Calculated properties

r²SCAN run on AlCu2InSe4 in I-4, No. 82, (110) surface plane, top layer Se, then CuAl, from the bulk band edges finished: ionization potential = 5.26 eV
r²SCAN run on Al2(SeO3)3 in P63/m, (10-10) surface, ending in O over Se and 2 O, from the bulk band edges finished: ionization potential = 8.30 eV
r2SCAN+U run on Rb2UF6 (rubidium hexafluorouranate(IV)) in Cmcm, No. 63, (021) surface plane, top layer F, then Rb and 2 F, from the bulk band edges finished: ionization potential = 4.55 eV
r²SCAN run on AgO6SiTe in C2/c, No. 15, (010) surface plane, top layer Si, then 2 O and 2 O, from the bulk band edges finished: ionization potential = 6.28 eV